low-density a-InGaZnO4 model with ρ = 4.75 g·cm⁻³, In atom (with a share of the trapped electrons; neighbours O at 2.04, 2.12 and 2.17 Å; nearest metal In at 2.77 Å; 2.07 Å from the defect) at an O vacancy (charge 0; the missing O was bonded to 2 In and 1 Zn; nearest metals In at 2.1 Å, In at 2.2 Å, Zn at 2.5 Å, Zn at 2.8 Å and Zn at 3.6 Å); r²SCAN (remark: a learned potential made the glass); gain of s electrons in the atom's sphere (relative to the same atom without the defect) 0.09
CaCu2P2 (I4/mmm); r²SCAN; lattice constant a 3.998 Å; lattice constant c 9.709 Å
amorphous 1:1:2 indium-gallium-zinc oxide, O atom (bonded to 1 Ga and 2 Zn; to 1 In, 1 Ga and 2 Zn without the defect; 3.27 Å from the defect) at an O vacancy (charge +2; the missing O was bonded to 1 In, 1 Ga and 2 Zn; nearest metals Zn at 2.4 Å, In at 2.4 Å, Zn at 2.6 Å, Ga at 2.8 Å and Ga at 3.6 Å); HSE06 on r2SCAN geometries (remark: such values missed their lab check; a learned potential made the glass; includes a lasting rearrangement of the glass; the sign means little, as η is near 1); quadrupole coupling C_Q of ¹⁷O 4.68 MHz
gas-phase reaction BH2I → BI + H2; optB88-vdW//PBE0-D3(BJ) (remark: not checked against measurements); reaction enthalpy at 298 K 276.8 kJ/mol
interstitial H in a stack of amorphous Ta2O5 between TiN(001) electrodes with 5.2 more O per nm², 2.4 Å from the electrode's outer plane at interface 1, 8.6×10¹³ per cm²; r²SCAN (remark: one site in one model; only its sign was checked against measurements); shift of the electron barrier (positive if the effective work function rises) -0.11 eV
NiCp2 adsorbed on Si(100)-(2×1), with one H on each dimer atom, coverage 0.85 per nm², reacted: 2 of its C on 1 Si, inserted into a surface bond, and in the adsorbate 2 Ni-C bonds opened, and in the surface 1 Si-Si bond opened; rev-vdW-DF2//r2SCAN+rVV10 (remark: not checked against measurements; other products may be lower); reactive adsorption energy from the gas (negative if exothermic) -1.09 eV
intermediate in the aqueous cleavage of the Si-C bond of Si(OH)3-CH2OH (a cluster model of a low-k film, as made or after a plasma) by HF, 3 further explicit waters, etchant at 1 mol/L, associative path; at this point: adduct; B3LYP-D4/C-PCM; Si-C distance (bond to the leaving group) 1.899 Å; Si-F distance (new bond) 1.691 Å; angle between the new bond and the bond to the leaving group 93 degrees
polar orthorhombic (space group No. 29) HfO2 co-substituted with Gd (6.25% of cation sites) and Sc (6.25% of cation sites) plus compensating O-site vacancies (3.12% of O sites), stress-free, one quasi-random Hf28Gd2Sc2O62 cell, uniform polarization reversal through the tetragonal structure; r2SCAN+rVV10 (remark: 4f levels left out); volume per cation site (at the transition state) 33.41 Å³; calculated band gap (at the transition state) 4.49 eV